{"formula": "Zn2TeS", "sg": "P-4m2", "xc": "r2SCAN", "rms displacement along one axis at 298 K (Zn) [Å]": 0.115, "rms displacement along one axis at 298 K (Te) [Å]": 0.098, "rms displacement along one axis at 298 K (S) [Å]": 0.098}
{"formula": "K2C2O4", "sg": "Pbam", "xc": "r2SCAN", "rms displacement along one axis at 298 K (K) [Å]": 0.138, "rms displacement along one axis at 298 K (C) [Å]": 0.113, "rms displacement along one axis at 298 K (O) [Å]": 0.151}
{"formula": "BaLa2(Te3O8)(TeO3)2", "sg": "C2/c", "xc": "r2SCAN", "rms displacement along one axis at 298 K (Ba) [Å]": 0.118, "rms displacement along one axis at 298 K (La) [Å]": 0.085, "rms displacement along one axis at 298 K (Te) [Å]": 0.092, "rms displacement along one axis at 298 K (O) [Å]": 0.123}
{"formula": "SrInAsO", "sg": "P63mc, hexagonal", "xc": "r2SCAN", "rms displacement along one axis at 298 K (Sr) [Å]": 0.103, "rms displacement along one axis at 298 K (In) [Å]": 0.100, "rms displacement along one axis at 298 K (As) [Å]": 0.100, "rms displacement along one axis at 298 K (O) [Å]": 0.105}
{"formula": "Y2CuP2O", "sg": "C2/m, monoclinic", "xc": "r2SCAN", "rms displacement along one axis at 298 K (Y) [Å]": 0.076, "rms displacement along one axis at 298 K (Cu) [Å]": 0.105, "rms displacement along one axis at 298 K (P) [Å]": 0.080, "rms displacement along one axis at 298 K (O) [Å]": 0.081}
{"formula": "scandium arsenate", "sg": "Cmcm, orthorhombic", "xc": "r2SCAN", "rms displacement along one axis at 298 K (Sc) [Å]": 0.078, "rms displacement along one axis at 298 K (As) [Å]": 0.069, "rms displacement along one axis at 298 K (O) [Å]": 0.089}
{"formula": "rock-salt magnesium selenide", "sg": "Fm-3m, cubic", "xc": "r2SCAN", "rms displacement along one axis at 298 K (Mg) [Å]": 0.106, "rms displacement along one axis at 298 K (Se) [Å]": 0.087}
{"formula": "SnSb4Se7", "sg": "P-3m1", "xc": "r2SCAN+rVV10", "rms displacement along one axis at 298 K (Sn) [Å]": 0.129, "rms displacement along one axis at 298 K (Sb) [Å]": 0.140, "rms displacement along one axis at 298 K (Se) [Å]": 0.119}
{"formula": "Sr7H12Cl2", "sg": "P-6", "xc": "r2SCAN", "rms displacement along one axis at 298 K (Sr) [Å]": 0.094, "rms displacement along one axis at 298 K (H) [Å]": 0.161, "rms displacement along one axis at 298 K (Cl) [Å]": 0.112}
{"formula": "SrAl2H2", "sg": "P-3m1, trigonal", "xc": "r2SCAN", "rms displacement along one axis at 298 K (Sr) [Å]": 0.105, "rms displacement along one axis at 298 K (Al) [Å]": 0.093, "rms displacement along one axis at 298 K (H) [Å]": 0.167}
{"formula": "ScAu4", "sg": "I4/m, tetragonal", "xc": "r2SCAN", "rms displacement along one axis at 298 K (Sc) [Å]": 0.080, "rms displacement along one axis at 298 K (Au) [Å]": 0.087}
{"formula": "CaBiO2Cl", "sg": "P21/m, monoclinic", "xc": "r2SCAN", "rms displacement along one axis at 298 K (Ca) [Å]": 0.100, "rms displacement along one axis at 298 K (Bi) [Å]": 0.096, "rms displacement along one axis at 298 K (O) [Å]": 0.105, "rms displacement along one axis at 298 K (Cl) [Å]": 0.138}
{"formula": "Cu3Au-type MnNi3", "xc": "r2SCAN", "rms displacement along one axis at 298 K (Mn) [Å]": 0.063, "rms displacement along one axis at 298 K (Ni) [Å]": 0.064}
{"formula": "Fr2TlF3", "sg": "Cmcm, orthorhombic", "xc": "r2SCAN", "rms displacement along one axis at 298 K (Fr) [Å]": 0.155, "rms displacement along one axis at 298 K (Tl) [Å]": 0.151, "rms displacement along one axis at 298 K (F) [Å]": 0.189}
{"formula": "LaNiIn", "sg": "P-62m, hexagonal", "xc": "r2SCAN", "rms displacement along one axis at 298 K (La) [Å]": 0.101, "rms displacement along one axis at 298 K (Ni) [Å]": 0.122, "rms displacement along one axis at 298 K (In) [Å]": 0.099}
{"formula": "ScCr2VO6", "sg": "R3", "xc": "r2SCAN+U", "rms displacement along one axis at 298 K (Sc) [Å]": 0.062, "rms displacement along one axis at 298 K (Cr) [Å]": 0.054, "rms displacement along one axis at 298 K (V) [Å]": 0.057, "rms displacement along one axis at 298 K (O) [Å]": 0.067}
{"formula": "SrCaSb", "sg": "I4/mmm, tetragonal", "xc": "r2SCAN+rVV10", "rms displacement along one axis at 298 K (Sr) [Å]": 0.110, "rms displacement along one axis at 298 K (Ca) [Å]": 0.108, "rms displacement along one axis at 298 K (Sb) [Å]": 0.098}
{"formula": "K2NaRuF6", "sg": "P21/c", "xc": "r2SCAN", "rms displacement along one axis at 298 K (K) [Å]": 0.154, "rms displacement along one axis at 298 K (Na) [Å]": 0.105, "rms displacement along one axis at 298 K (Ru) [Å]": 0.085, "rms displacement along one axis at 298 K (F) [Å]": 0.153}
{"formula": "AgSiP", "sg": "R3m, rhombohedral", "xc": "r2SCAN", "rms displacement along one axis at 298 K (Ag) [Å]": 0.189, "rms displacement along one axis at 298 K (Si) [Å]": 0.091, "rms displacement along one axis at 298 K (P) [Å]": 0.089}
{"formula": "Ac2NI2Cl", "sg": "Ibam, orthorhombic", "xc": "r2SCAN+rVV10", "rms displacement along one axis at 298 K (Ac) [Å]": 0.095, "rms displacement along one axis at 298 K (N) [Å]": 0.096, "rms displacement along one axis at 298 K (I) [Å]": 0.125, "rms displacement along one axis at 298 K (Cl) [Å]": 0.110}
{"formula": "rubidium perrhenate", "sg": "I41/a, tetragonal", "xc": "r2SCAN", "rms displacement along one axis at 298 K (Rb) [Å]": 0.150, "rms displacement along one axis at 298 K (Re) [Å]": 0.135, "rms displacement along one axis at 298 K (O) [Å]": 0.172}
{"formula": "NbCoP", "sg": "Pnma", "xc": "r2SCAN", "rms displacement along one axis at 298 K (Nb) [Å]": 0.056, "rms displacement along one axis at 298 K (Co) [Å]": 0.061, "rms displacement along one axis at 298 K (P) [Å]": 0.058}
{"formula": "CdP4", "sg": "P21/c", "xc": "r2SCAN", "rms displacement along one axis at 298 K (Cd) [Å]": 0.160, "rms displacement along one axis at 298 K (P) [Å]": 0.090}
{"formula": "cubic CaAuBi", "xc": "r2SCAN+rVV10", "rms displacement along one axis at 298 K (Ca) [Å]": 0.105, "rms displacement along one axis at 298 K (Au) [Å]": 0.111, "rms displacement along one axis at 298 K (Bi) [Å]": 0.089}
{"formula": "barylite (BaBe2Si2O7)", "sg": "Pnma, orthorhombic", "xc": "r2SCAN", "rms displacement along one axis at 298 K (Ba) [Å]": 0.094, "rms displacement along one axis at 298 K (Be) [Å]": 0.074, "rms displacement along one axis at 298 K (Si) [Å]": 0.061, "rms displacement along one axis at 298 K (O) [Å]": 0.080}
{"formula": "BiGa2RuO8", "sg": "Cmmm, orthorhombic", "xc": "r2SCAN", "rms displacement along one axis at 298 K (Bi) [Å]": 0.059, "rms displacement along one axis at 298 K (Ga) [Å]": 0.065, "rms displacement along one axis at 298 K (Ru) [Å]": 0.050, "rms displacement along one axis at 298 K (O) [Å]": 0.075}
{"formula": "double perovskite Ca2InOsO6", "xc": "r2SCAN", "rms displacement along one axis at 298 K (Ca) [Å]": 0.083, "rms displacement along one axis at 298 K (In) [Å]": 0.062, "rms displacement along one axis at 298 K (Os) [Å]": 0.053, "rms displacement along one axis at 298 K (O) [Å]": 0.084}
{"formula": "Cu4TiS4", "sg": "I-42m, tetragonal", "xc": "r2SCAN", "rms displacement along one axis at 298 K (Cu) [Å]": 0.114, "rms displacement along one axis at 298 K (Ti) [Å]": 0.071, "rms displacement along one axis at 298 K (S) [Å]": 0.090}
{"formula": "NdCrOSe2", "sg": "C2/m", "xc": "r2SCAN", "rms displacement along one axis at 298 K (Nd) [Å]": 0.074, "rms displacement along one axis at 298 K (Cr) [Å]": 0.071, "rms displacement along one axis at 298 K (O) [Å]": 0.077, "rms displacement along one axis at 298 K (Se) [Å]": 0.076}
{"formula": "alpha-MnMoO4-type chromium vanadate", "xc": "r2SCAN+U", "rms displacement along one axis at 298 K (Cr) [Å]": 0.061, "rms displacement along one axis at 298 K (V) [Å]": 0.061, "rms displacement along one axis at 298 K (O) [Å]": 0.092}
{"formula": "AgMnSnS4", "sg": "Imma, orthorhombic", "xc": "r2SCAN", "rms displacement along one axis at 298 K (Ag) [Å]": 0.130, "rms displacement along one axis at 298 K (Mn) [Å]": 0.103, "rms displacement along one axis at 298 K (Sn) [Å]": 0.097, "rms displacement along one axis at 298 K (S) [Å]": 0.098}
{"formula": "barium nickel pyrophosphate", "sg": "P-1, triclinic", "xc": "r2SCAN+U", "rms displacement along one axis at 298 K (Ba) [Å]": 0.091, "rms displacement along one axis at 298 K (Ni) [Å]": 0.085, "rms displacement along one axis at 298 K (P) [Å]": 0.078, "rms displacement along one axis at 298 K (O) [Å]": 0.100}